At the DFT (r2SCAN) level, the (11-20) surface of magnesium bismuth nitride Mg2BiN (R-3m) (4.9 Å thick layer) shows an avg. NN distance rNN of 2.305 angstrom, a separation of the film's two opposite outermost atomic planes of 3.131 angstrom and a minimum distance between any two atoms of 1.986 angstrom.
At the r2SCAN+D3(BJ) level, a sheet of VPtS4 (C2/m) (2 layers) shows an avg. NN distance rNN of 2.346 angstrom, a vertical distance between the top and bottom atoms of 8.413 angstrom and a mean interlayer d-spacing of 5.408 angstrom.
At the DFT (r2SCAN) level, a (100)-oriented Si4CGe3 surface (I-42m) (7.9 Å thick layer) shows an avg. NN distance rNN of 2.138 angstrom, a separation of the film's two opposite outermost atomic planes of 6.106 angstrom and a minimum distance between any two atoms of 1.942 angstrom.
According to DFT (PBEsol), a (110)-oriented film of titanium manganese rhodium germanide TiMnRhGe (roughly 13 Å in thickness, outermost Ge sites occupied by Si) has an avg. NN distance rNN of 2.515 angstrom, a vertical distance between the top and bottom atoms of 10.52 angstrom and a nearest-neighbour distance from a substitution site to the rest of the slab of 2.497 angstrom.
According to DFT (PBEsol), the (100) surface of barium uranium telluride BaUTe4 (C2/m) (6.1 Å thick layer) has an avg. NN distance rNN of 3.010 angstrom, a separation of the film's two opposite outermost atomic planes of 3.684 angstrom and a minimum distance between any two atoms of 2.821 angstrom.
According to hybrid DFT (HSE06), the (11-20) surface of magnesium cadmium zinc telluride MgCdZn2Te4 (R3m) (8.8 Å thick layer) has an avg. NN distance rNN of 2.661 angstrom, a separation of the film's two opposite outermost atomic planes of 7.484 angstrom and a minimum distance between any two atoms of 2.598 angstrom.
At the DFT (r2SCAN) level, the (11-20) surface of magnesium yttrium cobalt oxide MgY2CoO6 (R-3) (5.4 Å thick layer) shows an avg. NN distance rNN of 1.933 angstrom, a separation of the film's two opposite outermost atomic planes of 4.928 angstrom and a minimum distance between any two atoms of 1.736 angstrom.
According to DFT (r2SCAN), the (10-10) surface of HfNiGe (P63mc) (14.0 Å film) has an avg. NN distance rNN of 2.474 angstrom, a separation of the film's two opposite outermost atomic planes of 12.95 angstrom and a minimum distance between any two atoms of 2.368 angstrom.
According to DFT (PBEsol), a (100)-oriented film of zirconium iridium silicide ZrIrSi (roughly 13 Å in thickness, outermost Si sites occupied by Ge) has an avg. NN distance rNN of 2.522 angstrom, a vertical distance between the top and bottom atoms of 13.03 angstrom and a nearest-neighbour distance from a substitution site to the rest of the slab of 2.402 angstrom.
At the DFT (r2SCAN) level, the (11-20) surface of SrMgCu2Ga2 intermetallic (P-3m1) (6.4 Å thick layer) shows an avg. NN distance rNN of 2.627 angstrom, a separation of the film's two opposite outermost atomic planes of 4.425 angstrom and a minimum distance between any two atoms of 2.425 angstrom.
At the DFT (PBEsol) level, the (110) surface of Ni4Cu intermetallic (I4/m) (3.9 Å thick layer) shows an avg. NN distance rNN of 2.345 angstrom, a separation of the film's two opposite outermost atomic planes of 2.857 angstrom and a minimum distance between any two atoms of 2.333 angstrom.
According to DFT (r2SCAN), the (110) surface of SrAgBi intermetallic (F-43m) (10.0 Å thick layer) has an avg. NN distance rNN of 2.988 angstrom, a separation of the film's two opposite outermost atomic planes of 9.001 angstrom and a minimum distance between any two atoms of 2.757 angstrom.
According to DFT (r2SCAN), the (100) surface of ZrTiSi4 (Pmma) (10.8 Å film) has an avg. NN distance rNN of 2.494 angstrom, a separation of the film's two opposite outermost atomic planes of 9.512 angstrom and a minimum distance between any two atoms of 2.348 angstrom.
At the DFT (r2SCAN) level, the (10-10) surface of Cu4Al intermetallic (P-3m1) (9.1 Å thick layer) shows an avg. NN distance rNN of 2.478 angstrom, a separation of the film's two opposite outermost atomic planes of 7.653 angstrom and a minimum distance between any two atoms of 2.452 angstrom.
According to DFT (r2SCAN), the (100) surface of Ca2Ir2Ga intermetallic (Immm) (8.0 Å thick layer) has an avg. NN distance rNN of 2.619 angstrom, a separation of the film's two opposite outermost atomic planes of 6.302 angstrom and a minimum distance between any two atoms of 2.412 angstrom.
According to DFT (PBEsol), a (100)-oriented film of barium cobalt nickel phosphide BaCoNiP2 (roughly 8 Å in thickness, outermost Ba sites occupied by Sr) has an avg. NN distance rNN of 2.355 angstrom, a vertical distance between the top and bottom atoms of 6.076 angstrom and a nearest-neighbour distance from a substitution site to the rest of the slab of 3.162 angstrom.
At the hybrid DFT (HSE06) level, the (001) surface of baryte (barium sulfate) (7.1 Å thick layer) shows an avg. NN distance rNN of 1.685 angstrom, a separation of the film's two opposite outermost atomic planes of 6.346 angstrom and a minimum distance between any two atoms of 1.447 angstrom.
According to DFT (PBEsol), the (10-10) surface of Nb2FeGa3 intermetallic (P63/mmc) (4.4 Å thick layer) has an avg. NN distance rNN of 2.466 angstrom, a separation of the film's two opposite outermost atomic planes of 2.947 angstrom and a minimum distance between any two atoms of 2.445 angstrom.
According to DFT (r2SCAN), the (110) surface of Ru2NiAl2 intermetallic (I4mm) (6.2 Å thick layer) has an avg. NN distance rNN of 2.478 angstrom, a separation of the film's two opposite outermost atomic planes of 4.337 angstrom and a minimum distance between any two atoms of 2.384 angstrom.
At the DFT (r2SCAN) level, the (110) surface of Y3ScAl4 intermetallic (P4/mmm) (9.9 Å thick layer) shows an avg. NN distance rNN of 3.032 angstrom, a separation of the film's two opposite outermost atomic planes of 8.121 angstrom and a minimum distance between any two atoms of 2.936 angstrom.
According to hybrid DFT (HSE06), the (001) surface of Li3Ba2NbN4 (C2/c) (4.8 Å film) has an avg. NN distance rNN of 2.117 angstrom, a separation of the film's two opposite outermost atomic planes of 3.790 angstrom and a minimum distance between any two atoms of 1.918 angstrom.
At the DFT (PBEsol) level, a (100)-oriented Ag5Se2S surface (Imm2) (8.8 Å thick layer) shows an avg. NN distance rNN of 2.498 angstrom, a separation of the film's two opposite outermost atomic planes of 7.540 angstrom and a minimum distance between any two atoms of 2.438 angstrom.
At the DFT (PBEsol) level, the (0001) surface of Fe9PtPd2 intermetallic (P-3m1) (19.1 Å thick layer) shows an avg. NN distance rNN of 2.572 angstrom, a separation of the film's two opposite outermost atomic planes of 17.05 angstrom and a minimum distance between any two atoms of 2.530 angstrom.
According to DFT (r2SCAN), the (100) surface of Ta8Pd intermetallic (I4/mmm) (9.6 Å thick layer) has an avg. NN distance rNN of 2.766 angstrom, a separation of the film's two opposite outermost atomic planes of 7.841 angstrom and a minimum distance between any two atoms of 2.723 angstrom.